{"formula": "CoNiAs", "sg": "Pnma", "case": "(010) surface, 7.0 Å film", "xc": "r2SCAN+rVV10", "D(E) averaged from about 0.2 eV below to about 0.2 eV above E_F [states/eV per atom]": 0.683}
{"formula": "Sc2VC2", "sg": "C2/c", "xc": "r2SCAN meta-GGA", "D(E) averaged from about 0.2 eV below to about 0.2 eV above E_F [states/eV per atom]": 0.478}
{"formula": "LaPt2Ge", "sg": "Cmcm", "xc": "r2SCAN meta-GGA", "D(E) averaged from about 0.2 eV below to about 0.2 eV above E_F [states/eV per atom]": 0.642}
{"formula": "Ta2NiS4", "sg": "P-3m1", "xc": "rVV10", "D(E) averaged from about 0.2 eV below to about 0.2 eV above E_F [states/eV per atom]": 0.537, "spin polarisation of the electronic states near the Fermi level [%]": 26.28, "largest on-site spin moment [Bohr magnetons]": 0.448, "magnetocrystalline anisotropy energy (positive for an easy axis) [meV per atom]": -0.030, "uniaxial magnetocrystalline anisotropy constant K_u (positive for easy axis) [MJ/m³]": -0.280, "orbital part of the moment on the most strongly magnetic element [Bohr magnetons]": 0.043}
{"formula": "WMn2Ga", "sg": "P4/mmm", "xc": "r2SCAN meta-GGA", "D(E) averaged from about 0.2 eV below to about 0.2 eV above E_F [states/eV per atom]": 0.537, "average electron speed at the Fermi level [10⁵ m/s]": 3.209, "spin polarisation of the electronic states near the Fermi level [%]": 36.66, "largest on-site spin moment [Bohr magnetons]": 3.281}
{"formula": "Cr4Ru", "case": "(100) slab, approx. thickness: 10 Å, orientation: {210} (parent cubic basis), substitution: W for outermost Cr", "xc": "r2SCAN meta-GGA", "D(E) averaged from about 0.2 eV below to about 0.2 eV above E_F [states/eV per atom]": 0.924}
{"formula": "Pt5NiCu6", "sg": "Immm", "case": "(001) surface plane, 11.4 Å thick film", "xc": "DFT (PBEsol)", "D(E) averaged from about 0.2 eV below to about 0.2 eV above E_F [states/eV per atom]": 1.069, "spin polarisation of the electronic states near the Fermi level [%]": -26.02, "largest on-site spin moment [Bohr magnetons]": 0.376}
{"formula": "Mg3Si2", "case": "(100) slab, approximately 8 Å thick, with Zn on the outermost Mg sites", "xc": "r2SCAN meta-GGA", "D(E) averaged from about 0.2 eV below to about 0.2 eV above E_F [states/eV per atom]": 0.274}
{"formula": "Zr5Zn", "sg": "P4/mmm", "xc": "optB88-vdW", "D(E) averaged from about 0.2 eV below to about 0.2 eV above E_F [states/eV per atom]": 1.321}
{"formula": "Mg8La", "case": "(110) slab, approx. thickness: 14 Å, orientation: {100} (parent cubic basis), substitution: Ca for outermost Mg", "xc": "HSE03+SOC", "D(E) averaged from about 0.2 eV below to about 0.2 eV above E_F [states/eV per atom]": 0.713}
{"formula": "CaIrSn", "case": "(100) slab, with a thickness of about 11 Å, orientation given in the ordered crystal's own axes", "xc": "WC", "D(E) averaged from about 0.2 eV below to about 0.2 eV above E_F [states/eV per atom]": 0.601}
{"formula": "body-centered tetragonal elemental gallium", "case": "(110) surface plane, 18.0 Å thick film", "xc": "PBEsol+D3", "D(E) averaged from about 0.2 eV below to about 0.2 eV above E_F [states/eV per atom]": 0.398}
{"formula": "AuAg4Sn", "case": "(010) film, about 9 Å thick (on the ordered crystal's own axes), with In for the outermost Sn", "xc": "HSEsol", "D(E) averaged from about 0.2 eV below to about 0.2 eV above E_F [states/eV per atom]": 0.310}
{"formula": "CaZn2GaAl", "case": "(100) slab, approximately 10 Å in thickness, {100}-oriented in the parent tetragonal frame, indium in place of the outermost aluminum", "xc": "HSEsol", "remark": "doubtful", "D(E) averaged from about 0.2 eV below to about 0.2 eV above E_F [states/eV per atom]": 0.318}
{"formula": "Ta2WO6", "sg": "P42/mnm", "case": "(001) surface, 16.9 Å film", "xc": "HSE06 hybrid DFT", "D(E) averaged from about 0.2 eV below to about 0.2 eV above E_F [states/eV per atom]": 0.233}
{"formula": "V2Se3", "sg": "P-1", "case": "(100) surface plane, 12.3 Å thick film", "xc": "DFT (PBEsol)", "remark": "not the ground state; doubtful", "D(E) averaged from about 0.2 eV below to about 0.2 eV above E_F [states/eV per atom]": 0.551, "spin polarisation of the electronic states near the Fermi level [%]": 18.66, "largest on-site spin moment [Bohr magnetons]": 1.544}
{"formula": "HfZn8", "sg": "I4/mmm", "case": "(110) surface, 11.7 Å film", "xc": "optB86b-vdW", "D(E) averaged from about 0.2 eV below to about 0.2 eV above E_F [states/eV per atom]": 0.402}
{"formula": "Pd2In3", "sg": "P4/mbm", "xc": "DFT (PBEsol)", "D(E) averaged from about 0.2 eV below to about 0.2 eV above E_F [states/eV per atom]": 0.379}
{"formula": "V2RhPt3", "sg": "Pmm2", "case": "(110) surface plane, 8.7 Å thick film", "xc": "DFT (PBEsol)", "D(E) averaged from about 0.2 eV below to about 0.2 eV above E_F [states/eV per atom]": 1.109}
{"formula": "TiAuAl", "sg": "P63/mmc", "case": "(11-20) surface plane, 4.4 Å thick film", "xc": "HSE06 hybrid DFT", "D(E) averaged from about 0.2 eV below to about 0.2 eV above E_F [states/eV per atom]": 0.782}
{"formula": "Mn3Fe2Co", "case": "(010) slab, with a thickness of about 8 Å, orientation given in the ordered crystal's own axes", "xc": "r2SCAN meta-GGA", "remark": "doubtful", "D(E) averaged from about 0.2 eV below to about 0.2 eV above E_F [states/eV per atom]": 0.932, "spin polarisation of the electronic states near the Fermi level [%]": -14.99, "largest on-site spin moment [Bohr magnetons]": 3.542}
{"formula": "Zr4NbN4", "sg": "I4/m", "case": "(100) surface plane, 3.5 Å thick film", "xc": "HSEsol", "D(E) averaged from about 0.2 eV below to about 0.2 eV above E_F [states/eV per atom]": 0.554}
{"formula": "Y2InSn2", "sg": "P4/mbm", "case": "(100) surface, 15.4 Å film", "xc": "OFR2", "remark": "doubtful", "D(E) averaged from about 0.2 eV below to about 0.2 eV above E_F [states/eV per atom]": 0.478}
{"formula": "L10 AuCu", "xc": "HSE06 hybrid DFT", "D(E) averaged from about 0.2 eV below to about 0.2 eV above E_F [states/eV per atom]": 0.242}
{"formula": "NbPd2Al3", "sg": "P4/mmm", "case": "(101) surface plane, 5.6 Å thick film", "xc": "HSE06 hybrid DFT", "remark": "doubtful", "D(E) averaged from about 0.2 eV below to about 0.2 eV above E_F [states/eV per atom]": 0.391}
{"formula": "TaMo", "sg": "C2/m", "case": "(010) surface plane, 6.8 Å thick film", "xc": "HSE06 hybrid DFT", "D(E) averaged from about 0.2 eV below to about 0.2 eV above E_F [states/eV per atom]": 0.742}
{"formula": "Ir2Rh", "case": "(001) slab, approximately 11 Å thick, with Co on the outermost Rh sites", "xc": "v2-sregTM", "D(E) averaged from about 0.2 eV below to about 0.2 eV above E_F [states/eV per atom]": 1.186, "spin polarisation of the electronic states near the Fermi level [%]": -1.80, "largest on-site spin moment [Bohr magnetons]": 1.630}
{"formula": "SrPtZn", "sg": "P-6m2", "case": "(11-20) surface plane, 4.3 Å thick film", "xc": "HSE12s+SOC", "remark": "doubtful", "D(E) averaged from about 0.2 eV below to about 0.2 eV above E_F [states/eV per atom]": 0.327}
{"formula": "CoAl5", "sg": "P-3m1", "xc": "DFT (PBEsol)", "D(E) averaged from about 0.2 eV below to about 0.2 eV above E_F [states/eV per atom]": 0.456, "spin polarisation of the electronic states near the Fermi level [%]": -16.40, "largest on-site spin moment [Bohr magnetons]": 0.578}
{"formula": "Ta3Mo8", "sg": "C2/m", "case": "(110) surface plane, 8.3 Å thick film", "xc": "r2SCAN meta-GGA", "D(E) averaged from about 0.2 eV below to about 0.2 eV above E_F [states/eV per atom]": 0.734}
{"formula": "Co3Pt4Ni", "sg": "I4/mmm", "case": "(100) surface plane, 3.8 Å thick film", "xc": "r2SCAN meta-GGA", "D(E) averaged from about 0.2 eV below to about 0.2 eV above E_F [states/eV per atom]": 0.986, "spin polarisation of the electronic states near the Fermi level [%]": -69.59, "largest on-site spin moment [Bohr magnetons]": 2.299}
{"formula": "Pd5Al2", "sg": "C2/c", "case": "(001) surface plane, 7.1 Å thick film", "xc": "BEEF-vdW", "D(E) averaged from about 0.2 eV below to about 0.2 eV above E_F [states/eV per atom]": 0.379}